## rhombohedral InNi3Se2Sn in R-3m, neutral vacancy on the Se sublattice (VSe), supercell of 28 atoms
r2SCAN+SOC results
DOS within ~0.4 eV of EF: 0.552 states/eV per atom

## tetragonal CoTi3Zn2 in P4/mmm, (110) slab, 8.5 Å thick film
GGA-PBEsol results
surface energy per unit area: 2.00 J/m2

## monoclinic S4Sc8Se3 in C2/m
HSE results
DOS within ~0.4 eV of EF: 0.382 states/eV per atom

## Fe3Co2Pt3Ni4 in Pmm2, Pd substituting for Ni (next to 4 Fe, 2 Ni and 6 Pt), 1 in 16
GAM results
remark: doubtful: it includes the strain energy of another functional's geometry
ΔE_sub: 0.22 eV

## K2TlSbCl6 in R3, Si substituting for Sb, 1 in 4
rev-vdW-DF2 results
calculated E_LUMO − E_HOMO: 0.000 eV

## cubic AlCoMn2 in F-43m, Au-on-Al substitution (AuAl), with 25% gold
GGA-PBEsol results
remark: doubtful: the moment doesn't fit the electron count, so bands are partly filled on this k-mesh
calculated E_LUMO − E_HOMO: 0.000 eV

## orthorhombic CoV15 in Cmmm
r²SCAN results
unit cell dimension a: 5.911 Å
lattice constant b: 8.398 Å
c: 8.360 Å

## Mo3VSe8 in Pmm2, S substituting for Se (site 2 of 4), 12.5% S
BEEF-vdW results
DOS within ~0.4 eV of EF: 0.364 states/eV per atom

## rhombohedral Cl6KNa2Y in R3, O-on-Cl substitution (OCl) (site 1 of 2), on 1 of 18 sublattice sites
r²SCAN results
calculated E_LUMO − E_HOMO: 1.925 eV

## trigonal F6SrZn2 in P-31m
PET-MAD-S 1.6 (machine-learned potential) results
lowest optical-branch frequency at the BZ center (negative for an imaginary mode): 100.5 cm⁻¹

## cubic Sb5Se8 in F-43m, Cl-on-Se substitution (ClSe) (3-fold site), on 1 of 32 sublattice sites
r2SCAN+SOC results
remark: doubtful: the cells may differ in a second way, such as a distortion that only some of them made, so their differences needn't come from the stated change
DOS within ~0.4 eV of EF: 0.303 states/eV per atom

## orthorhombic Ca2MgO3 in Immm, (001) slab, 9.8 Å thick film
HSEsol results
ionisation energy: 4.16 eV

## cubic Al6FeY2 in Fm-3m
HSE results
remark: doubtful
net spin moment: 0.25 Bohr magnetons per atom

## orthorhombic Ag3Cl2F4K in Cmmm
r²SCAN results
remark: doubtful
mean atomic volume: 19.7 Å³/atom

## orthorhombic Cu2GaPt5 in Pbam, Ag-on-Cu substitution (AgCu), on 1 of 8 sublattice sites
r2SCAN+rVV10+SOC results
DOS within ~0.4 eV of EF: 0.608 states/eV per atom

## La3Cr2N6 in I4/mmm
OFR2 results
DOS within ~0.4 eV of EF: 0.495 states/eV per atom
DOS spin polarization near EF: 61.47 %

## monoclinic O4SnZr in C2/c, (001) slab, 5.7 Å thick film
HSE results
electron affinity: 3.15 eV

## monoclinic Bi2In2Pd4SbSn in Cm
LDA results
remark: doubtful: it includes the strain energy of another functional's geometry
heat of formation: -0.36 eV/atom

## rhombohedral AgInSeTe in R3m, Br-on-Te substitution (BrTe), on 1 of 7 sublattice sites
HSE results
ΔE_sub: -0.70 eV

## rhombohedral Br6Cu2Mo in R-3, 2D sheet, number of layers: 2
HSE06+D3(BJ) results
ionisation energy: 6.63 eV

## monoclinic Hg3Te5Zn2 in C2, (100) slab, 10.0 Å thick film
HSE results
ionisation energy: 5.78 eV

## orthorhombic BiInTe in Pnma, (010) slab, 6.7 Å thick film
GGA-PBEsol results
electron affinity: 4.05 eV

## TiMnCoPt in F-43m, Sc substituting for Ti, 1 in 8
optPBE-vdW results
DOS within ~0.4 eV of EF: 0.884 states/eV per atom
DOS spin polarization near EF: -13.16 %
net spin magnetic moment per cell: 41.88 Bohr magnetons
maximum atom-resolved spin moment: 3.534 Bohr magnetons

## NbSeTe in R3m
HSE06+D3(BJ) results
calculated bandgap energy: 0.00 eV